Calculated properties

crystal  theory  remark  result
I-42d ZnSnP2(110) on Fm-3m BaSe(100)  r2SCAN+rVV10  -  work of separation 0.489 J/m²; shortest distance across 2.75 Å; interface dipole 1.63 eV
trigonal CaO₂H₂(0001) on a hexagonal MoTe₂(0001) substrate  r2SCAN+rVV10  -  work of separation 0.280 J/m²; shortest distance across 3.06 Å; interface dipole -0.521 eV
hexagonal Zr(0001) on an orthorhombic Ca₂SnO₄(010) substrate  r2SCAN+rVV10  this method failed a lab check: work of separation  work of separation 4.58 J/m²
cubic KMgF₃(100) on a hexagonal InN(10-10) substrate  r2SCAN+rVV10  -  work of separation 0.829 J/m²; shortest distance across 2.22 Å; interface dipole -0.698 eV
trigonal Ta₂C(01-11) on a cubic Ca(110) substrate  r2SCAN+rVV10  -  work of separation 1.85 J/m²; shortest distance across 2.52 Å; contact potential 1.63 eV
Fm-3m Ir(110) on F-43m ZnS(110)  r2SCAN+rVV10  this method failed a lab check: work of separation  work of separation 2.63 J/m²
β-Li₃Sb(100) on a tetragonal Ca₄Sb₂O(001) substrate  r2SCAN+rVV10  -  work of separation 0.983 J/m²; shortest distance across 2.93 Å; interface dipole 0.384 eV
B1 LiF(100) on a cubic Si(100) substrate  r2SCAN+rVV10  -  work of separation 0.263 J/m²; shortest distance across 2.85 Å; interface dipole -1.06 eV